DFT results

| crystal | space group | system | theory | remark | result |
|---|---|---|---|---|---|
| niobium monocarbide (NbC) | Fm-3m, No. 225 | diffusion of interstitial Mg | RPBE on r2SCAN geometries | not checked against measurements; the ideal crystal is unstable in this method | migration barrier (in all three dimensions) 1.47 eV; solution energy at the highest saddle (against bulk Mg) 10.00 eV |
| tantalum carbide (TaC) | Fm-3m, No. 225 | diffusion of interstitial Cr | RPBE on r2SCAN geometries | not checked against measurements | migration barrier (in all three dimensions) 1.22 eV; solution energy at the highest saddle (against bulk Cr) 8.17 eV |
| diffusion of the pair of substitutional As and a vacancy on Si sites in bulk C54 TiSi2 | - | - | DFT-r2SCAN | this method missed its lab check | migration barrier 0.70 eV |
| titanium (Ti) | P6_3/mmc, No. 194 | vacancy-assisted Li migration, occupying the Ti lattice site, associated with a missing Ti atom | optB86b-vdW on r2SCAN geometries | not checked against measurements; a structure wasn't relaxed in its final electronic state | migration barrier (within the (001) plane) 0.49 eV; upper bound on the migration barrier (in all three dimensions) 0.61 eV; top of the highest hop in which the guest moves (above the lowest guest-vacancy pair) 0.45 eV; solute-vacancy binding energy (positive if they attract) 0.10 eV |